{"compound": "CsHgF3", "space_group": "P63/mmc", "system": "no spin", "method": "r²SCAN", "ρ [g/cm3]": 6.36, "crystal binding energy relative to isolated atoms [eV/atom]": 2.92}
{"compound": "RbFeSe2", "space_group": "C2/c", "method": "r²SCAN+rVV10", "shear modulus [GPa]": 9, "modulus of elasticity in tension [GPa]": 24}
{"compound": "Y2ScH3Te3", "space_group": "P-62m", "system": "gap: G0W0, wavelength: 480, thickness: 500", "method": "r²SCAN+rVV10", "theoretical E_P at the smallest direct gap [eV]": 7.48}
{"compound": "SrLaNiO4", "space_group": "Cmmm", "method": "r²SCAN", "maximum atomic magnetic moment μ_max [μ_B]": 1.31, "magnetic polarization J [T]": 0.00, "FM stabilisation energy against the most favourable competing order [meV per magnetic atom]": -75}
{"compound": "AsCl3", "space_group": "P212121", "method": "r²SCAN+D4", "net magnetic moment μ [μ_B/atom]": 0.0}
{"compound": "La7CoN2", "space_group": "P-3m1", "method": "r²SCAN", "V/N [Å³ per atom]": 29}
{"compound": "NaFeF4", "space_group": "P-3", "method": "GGA-PBE", "ρ [g/cm3]": 3.21, "signed distance to the hull of all other phases (positive above) [meV/atom]": 35, "crystal binding energy relative to isolated atoms [eV/atom]": 4.15, "expt.": "NaFeF4 (NaNbO2F2 type, P21/c): density = 3.28 g/cm³ (single crystal, measured density)"}
{"compound": "Ba3MnO5", "space_group": "I4/mcm", "method": "GGA-PBE", "maximum atomic magnetic moment μ_max [μ_B]": 2.09, "magnetic polarization J [T]": 0.00, "FM stabilisation energy against the most favourable competing order [meV per magnetic atom]": -9}